Simulation summary

CuAg2VTe4 (space group P-42m) / DFT (r2SCAN) / transverse elastic wave velocity in the polycrystal 1.398 km/s / θ<sub>D</sub> from elastic constants 149.2 K
Ba<sub>2</sub>AuO<sub>2</sub>F (space group R-3m) / DFT-PBEsol / formation energy -2.4 eV atom⁻¹